Within HSE06-D3(BJ)//r2SCAN+rVV10, the reaction O-H* + SiHMe(OEt)2 → O-SiHMe(OEt)* + EtOH (first ligand exchange) on hydroxylated α-Al2O3(0001), with 15.3 bridging OH per nm² (cell area 1.37 nm²) is found to have a slab LUMO energy relative to vacuum after the reaction step (any gaseous product removed) of -0.63 eV.
The reaction N-H* + B(NMe2)3 → N-B(NMe2)2* + HNMe2 (first ligand exchange) on β-Si3N4(0001) with 6.0 NH2 and 6.0 NH per nm² (1.50 nm² cell) was studied in HSE06-D3(BJ)//r2SCAN+rVV10, where its slab LUMO energy relative to vacuum after the reaction step (any gaseous product removed) equals -0.80 eV.
Within HSE06-D3(BJ)//r2SCAN+rVV10, the reaction O-Sn(NMe2)3* + H2O2 → O-Sn(NMe2)2(OOH)* + HNMe2 (co-reactant's ligand exchange; following O-H* + Sn(NMe2)4 → O-Sn(NMe2)3* + HNMe2; the grafted Sn is bonded to one O of the surface) on α-cristobalite SiO2(101) surface with 4.9 single silanol groups/nm² (cell area 1.63 nm²) is found to have a slab LUMO energy relative to vacuum after the reaction step (any gaseous product removed) of -2.12 eV.
Within r2SCAN+rVV10, the etch step (*Ge)GeHCl2 + H2O(g) → *GeH + GeHCl2(OH)(g) (H2O breaking the last Ge-Ge back bond) on (111) surface of germanium with every outermost atom terminated by a single hydrogen atom (cell area 1.25 nm²) (remark: its k-points omit Γ, so the gap may be too wide) is found to have a lowest unoccupied energy level of the slab relative to vacuum after the reaction step and removal of any gaseous product of -3.20 eV.